Compound & Space group & System & Functional & Result \\
\hline
wurtzite aluminium nitride & P6$_{3}$mc, no. 186 & defect pair of a Si substitutional on Al and a Hf substitutional on Al, Q = -1, S = 1/2, point group ~Cs & PBEsol on HSE06 geometries & total net spin on aluminum atoms 0.22 electrons; total net spin on hafnium atoms 0.34 electrons; total net spin on nitrogen atoms 0.28 electrons; total net spin on silicon atoms 0.16 electrons \\
α-Al2O3 & R-3c & Cr on Al's site, charge +2, spin 1/2, about C1 symmetry & PBEsol on HSE06 geometries & total net spin on aluminum atoms 0.02 electrons; total net spin on chromium atoms 1.00 electrons; total net spin on oxygen atoms -0.02 electrons \\